formula & system & method & remark & E$_a$,app (from the gas-phase reactant) [eV] \\
\hline
reaction Rh(EtCp)(cod)* → Rh(cyclo[CH2CH2CHCHCH2CHCHCH])(EtCp)* + H* on Rh(111) precovered with 10.2 H per nm² & 1.57 nm² cell, cod: 1,5-cyclooctadiene & RPBE//rev-vdW-DF2 & any barrier to entering the layer is left out & 1.31 \\
reaction AlH3(N(CH3)3)* → AlH3* + N(CH3)3* on Mo(110) precovered with 2.3 (Cp) per nm² & slab cell with a surface area of 1.75 nm² & r2SCAN+rVV10//rev-vdW-DF2 & the same calculation in rev-vdW-DF2 missed its lab check on clean surfaces' barriers & -2.53 \\
the reaction chd* → cyclo[CH2CHCHCHCHCH]* + H* on Ru(0001) precovered with 2.9 PF3 per nm² & 1.02 nm² cell, chd: 1,3-cyclohexadiene & rev-vdW-DF2 & this method missed its lab check on clean surfaces' barriers; any barrier to entering the layer is left out & -2.38 \\
the reaction SiH(CH3)3* → Si(CH3)3* + H* on Ir(111) precovered with 3.1 acac per nm² & 1.61 nm² cell, acac: acetylacetonate & RPBE//rev-vdW-DF2 & the layer has a lower arrangement that the search missed; the barrier may be too high, as the path starts above the reactants' lowest state; the layer rearranges into a higher form than its reference, and a lower one may exist; the search may have missed a lower arrangement of the layer & 3.44 \\